Computed values

[RPBE on r2SCAN geometries] Si(111), with one H on each top Si atom, then modified (added H: 10.4 per nm²), recoil ejection of SiH2 from the surface, entire SiH2 fragment knocked perpendicularly away from the surface, initially held by 2 Si–Si bonds with its Si atom 1.48 Å lower than the highest atom, lateral cell area 1.15 nm², 0 K (remark: the same calculation in r2SCAN missed its lab check on differences between elements' cohesive energies): neutral SiH2 removal energy at frozen geometry = 4.78 eV